First-principles data

Crystal  Case  Functional  Remark  Ground-state N partial charge from intrinsic atomic orbitals [e]
slab of Al$_{0.25}$Ga$_{0.75}$N with Si$_3$N$_4$-covered polar faces  N atom (bonded to 1 N at 1.61 Å and 2 Si at 1.69 to 1.78 Å; 0.0 Å from the defect's centre; 3.5 Å into the amorphous Si3N4 from the interface at the metal face (0001) of Al0.25Ga0.75N) at an N dangling bond (backed by two Si) (charge +1; 3.5 Å into the amorphous Si3N4 from the interface at the metal face (0001) of Al0.25Ga0.75N) in a stack  HSE06  one small model of the interface  -0.79